| compound | space group | case | method | remark | result | measured |
|---|---|---|---|---|---|---|
| chalcopyrite AlAgSe2 | - | 1.5 GPa | HLE16 | - | mean electronic relative permittivity 4.914; long-wavelength refractive index (mean over directions) 2.217 | AlAgSe2 (chalcopyrite, I-42d) at ambient pressure: refractive index = 2.47 |
| rhombohedral La3AsO6 | R-3 | - | r²SCAN | - | mean electronic relative permittivity 4.859; long-wavelength refractive index (mean over directions) 2.204; birefringence (extraordinary less ordinary index) -0.086 | - |
| Cd3Al2Se6 | R3 | - | r2SCAN+D4 | - | mean electronic relative permittivity 5.612; long-wavelength refractive index (mean over directions) 2.369 | - |
| monoclinic ZrMgNa2S4 | P2/m | - | PBEsol | doubtful | mean electronic relative permittivity 6.377; long-wavelength refractive index (mean over directions) 2.525 | - |
| monoclinic SiO2 | C2 | ε_[100] = -1.5%, uniaxial | r2SCAN+D4 | - | mean electronic relative permittivity 1.980; long-wavelength refractive index (mean over directions) 1.407 | unstrained SiO2 (quartz, P3121): refractive index = 1.547 (at 589 nm, mean over directions); unstrained SiO2 (α-quartz, P3121): electronic permittivity = 2.4 |
| Hf2Rh2AsP | P-4m2 | - | r²SCAN | doubtful | mean electronic relative permittivity 15.18; long-wavelength refractive index (mean over directions) 3.896 | - |
| scheelite-type MoSrO4 | I4_1/a | - | r²SCAN | - | mean electronic relative permittivity 3.458; long-wavelength refractive index (mean over directions) 1.860; birefringence (extraordinary less ordinary index) 0.002 | refractive index = 1.91 (at 589 nm) |
| Ge-III | - | - | r²SCAN | - | mean electronic relative permittivity 26.19; long-wavelength refractive index (mean over directions) 5.118 | Ge (Fd-3m): electronic permittivity = 16 (square of refractive index); Ge (amorphous): refractive index = 4 (long-wavelength limit) |
| K2NiF4-type SnBa2O4 | - | - | AM05 | - | mean electronic relative permittivity 4.264; long-wavelength refractive index (mean over directions) 2.065; birefringence (extraordinary less ordinary index) 0.029 | - |
| monoclinic MgGeSb2O8 | C2/m | - | PBEsol | doubtful | mean electronic relative permittivity 4.360; long-wavelength refractive index (mean over directions) 2.088 | - |
| orthorhombic TlKSSe | I2_12_12_1 | - | PBEsol | doubtful | mean electronic relative permittivity 6.141; long-wavelength refractive index (mean over directions) 2.478 | - |
| rhombohedral CdSr3C4N8 | R-3m | - | PBEsol | - | mean electronic relative permittivity 3.569; long-wavelength refractive index (mean over directions) 1.889; birefringence (extraordinary less ordinary index) 0.496 | - |
| orthorhombic Au4RbKCs2Se4 | Imm2 | - | PBEsol | - | mean electronic relative permittivity 4.880; long-wavelength refractive index (mean over directions) 2.209 | - |
| orthorhombic In2Cd2Zn3S8 | F222 | - | r²SCAN | - | mean electronic relative permittivity 5.537; long-wavelength refractive index (mean over directions) 2.353 | - |
| cubic TaRbF6 | Fm-3m | ε_[111] = +2%, uniaxial | PBEsol | - | mean electronic relative permittivity 1.707; long-wavelength refractive index (mean over directions) 1.306; birefringence (extraordinary less ordinary index) 0.002 | - |
| hexagonal Ba3Na3P2Sb | P-62m | - | r2SCAN+D4 | doubtful | mean electronic relative permittivity 7.688; long-wavelength refractive index (mean over directions) 2.773 | - |
| tetragonal LaAsO4 | I4_1/amd | at the lattice parameters of InAsO4 | r2SCAN+D4 | - | mean electronic relative permittivity 3.563; long-wavelength refractive index (mean over directions) 1.888; birefringence (extraordinary less ordinary index) 0.038 | - |
| rhombohedral RbIF6 | R-3m | - | LDA | - | mean electronic relative permittivity 2.368; long-wavelength refractive index (mean over directions) 1.539; birefringence (extraordinary less ordinary index) 0.034 | - |
| monoclinic AuAsO2 | P2_1/m | - | PBEsol | - | mean electronic relative permittivity 8.199; long-wavelength refractive index (mean over directions) 2.863 | - |
| tetragonal LiCsI2 | P4/nmm | +3% [001] uniaxial strain, lateral dimensions fixed | GAM | - | mean electronic relative permittivity 2.972; long-wavelength refractive index (mean over directions) 1.724; birefringence (extraordinary less ordinary index) -0.039 | - |
| monoclinic Zn5CdS4Te2 | Cm | - | r²SCAN | doubtful | mean electronic relative permittivity 6.255; long-wavelength refractive index (mean over directions) 2.501 | - |
| hexagonal RbH | P6_3/mmc | - | PBEsol | - | mean electronic relative permittivity 2.984; long-wavelength refractive index (mean over directions) 1.727; birefringence (extraordinary less ordinary index) 0.030 | - |
| Sc3In2AlN6 | Amm2 | - | PBEsol | doubtful | mean electronic relative permittivity 9.268; long-wavelength refractive index (mean over directions) 3.044 | - |
| tetragonal GaNaGeS4 | I-4 | - | PBEsol | - | mean electronic relative permittivity 5.010; long-wavelength refractive index (mean over directions) 2.238; birefringence (extraordinary less ordinary index) -0.026 | - |